Simulation summary

| formula | space group | system | method | remark | result |
|---|---|---|---|---|---|
| Cd1 S3 Se1 Zn3(0 1 0) surface | No. 8 | 9.8 Å film | PBEsol | - | electron affinity χ 3.86 eV |
| Co4 Ir4 Nb3 Ti1 | No. 44 | - | HSE06 | doubtful: it includes the strain energy of another functional's geometry | alloy formation enthalpy from the P63/mmc parent compounds NbIrCo and TiIrCo -5.892 meV/atom |
| Cr1 P1 Ta1 | No. 189 | - | r2SCAN | - | volume per atom 13.1 Å^3/atom |
| C3 N4 Zr8 | No. 12 | neutral C vacancy defect (VC) (site 2 of 2), 30-atom cell | r2SCAN | - | DOS near E$_F$ (about ±0.4 eV) 0.293 states/eV per atom |
| Bi1 Ge1 Sb1 Te4 | No. 8 | - | r2SCAN+rVV10 | doubtful: it includes the strain energy of another functional's geometry | formation energy -0.13 eV atom⁻¹ |
| Ag9 Cu1(1 0 1) surface | No. 123 | 11.3 Å film | CHGNet 0.3.0 (machine-learned potential) | - | surface formation energy 0.65 J m⁻² |
| Mg1 Mo1 Rh2 | No. 123 | neutral Rh vacancy defect (VRh), 32-atom cell, from the pure elements | r2SCAN+SOC | doubtful: it includes the strain energy of another functional's geometry | formation energy 2.52 eV |
| HfH2Se2 | P-1 | neutral Se vacancy, 35-atom cell | r2SCAN | doubtful | net spin magnetic moment per cell 0.332 μB; largest local spin magnetic moment μ$_{spin}$ 0.037 μB |
| Co2 Ge3(0 1 0) surface | No. 15 | 4.9 Å film | PBEsol | - | surface formation energy 1.14 J m⁻² |
| Pt1 Sb1 Se1(0 1 0) surface | No. 31 | 5.2 Å film | HSEsol | doubtful: it includes the strain energy of another functional's geometry | surface formation energy 1.34 J m⁻² |
| Sc4Ga2O | I4/mmm | (100) surface, 4.2 Å film | PBEsol | - | surface formation energy 1.35 J m⁻² |
| Ga1 Ge1 Se1 | No. 166 | - | PBEsol+D3(BJ) | doubtful: it includes the strain energy of another functional's geometry | formation energy -0.32 eV atom⁻¹ |
| Rh2 Y2 Zn1(0 1 0) surface | No. 15 | 5.3 Å film | HSE06 | - | calculated energy gap 0.00 eV |
| Mo1 Ni2(0 0 1) surface | No. 139 | 21.5 Å film | r2SCAN | - | average nearest-neighbor distance ⟨d$_{NN}$⟩ 2.521 Å; film thickness t from the outermost nuclear positions 19.74 Å; separation of the closest pair of atoms 2.467 Å |
| Te5 V1 | No. 63 | isolated sheet, 2 layers | BEEF-vdW | - | DOS near E$_F$ (about ±0.2 eV) 0.165 states/eV per atom; largest local spin magnetic moment μ$_{spin}$ 1.237 μB |
| MgRh2In | Fm-3m | (110) surface, 4.4 Å film | r2SCAN | - | average nearest-neighbor distance ⟨d$_{NN}$⟩ 2.667 Å; film thickness t from the outermost nuclear positions 2.674 Å; separation of the closest pair of atoms 2.646 Å |
| Nb6 Ni1 Rh1 | No. 200 | - | v2-sregTM | - | DOS near E$_F$ (about ±0.4 eV) 0.972 states/eV per atom |
| As4 V1 | No. 15 | - | r2SCAN+SOC | - | calculated energy gap 0.00 eV |
| Pb1 Te4 Y2 | No. 12 | - | r2SCAN | doubtful: it includes the strain energy of another functional's geometry | formation energy -1.33 eV atom⁻¹ |
| MgZn7O8 | C2/m | neutral O interstitial, 48-atom cell, from the pure elements | SevenNet-l3i5 (machine-learned potential) | - | formation energy 1.62 eV |
| Hf3 N7 Nb2 Zr2 | No. 160 | substitutional Bi on the Nb site (BiNb) (site 2 of 2), 16.7% Bi | SG4 | - | DOS near E$_F$ (about ±0.4 eV) 0.324 states/eV per atom |
| F2 O6 P2 Zr1 | No. 164 | isolated sheet, 3 layers | HSE06+D3 | - | average nearest-neighbor distance ⟨d$_{NN}$⟩ 1.561 Å; thickness t measured between outermost atomic centres 18.58 Å; mean spacing of neighbouring layers 6.152 Å |
| Ag5 O6 Pb2 | No. 162 | neutral Ag vacancy defect (VAg) (3-fold site), 26-atom cell | PBEsol | - | DOS near E$_F$ (about ±0.4 eV) 0.098 states/eV per atom |
| Ag2 In1 Mg2(1 0 0) surface | No. 127 | 3.8 Å film | HISS | - | calculated energy gap 0.00 eV |
| C8 Hf1 Mo4 Ti3 | No. 2 | - | HISS | - | DOS near E$_F$ (about ±0.4 eV) 0.210 states/eV per atom |
| In1 La2(0 0 1) surface | No. 62 | 19.5 Å film | HSE06 | doubtful: it includes the strain energy of another functional's geometry | surface formation energy 0.92 J m⁻² |
| Al2 O7 Si2 | - | (010)-oriented film, about 12 Å thick (on the ordered crystal's own axes), with Ga for the outermost Al | PBEsol | - | average nearest-neighbor distance ⟨d$_{NN}$⟩ 1.676 Å; thickness t measured between outermost atomic centres 11.15 Å; nearest-neighbor distance between a substituted site and the rest of the film 1.790 Å |
| Cr1 Fe5 Ni6 | No. 12 | - | PBEsol | doubtful | volume per atom 10.7 Å^3/atom |
| LaYPdCu | F-43m | (110) surface, 10.0 Å film | optPBE-vdW | doubtful | DOS near E$_F$ (about ±0.2 eV) 0.808 states/eV per atom |
| Ga1 In5 P6(1 0 0) surface | No. 5 | 6.2 Å film | HISS | - | calculated energy gap 1.55 eV |
| Ca2 Cr1 N3(1 0 0) surface | No. 2 | 4.7 Å film | r2SCAN | - | electron affinity χ 1.81 eV |
| Y1 Zn1 Zr2 | No. 99 | - | PET-OMat-S (machine-learned potential) | - | c$_{44}$ 47.31 GPa; Poisson's ratio from the Hill-averaged bulk and shear moduli 0.301; longitudinal acoustic velocity (polycrystalline average) 4.214 km/s; aggregate shear-wave velocity V$_S$ 2.249 km/s; Debye temperature (elastic) 263.0 K |